DFT results

Cl substituting for Ni at the coincidence interface of NiAl(110) with Si-terminated 3C-SiC(111), most stable site, one solute atom per 1.16 nm², matched at 10:14 surface cells, rotated by 10.9°, SiC strained by 1.4% and -0.6% | r²SCAN (remark: an idealized interface, with no sites tried inside the SiC) | V_Voronoi of the Cl solute 16.2 Å3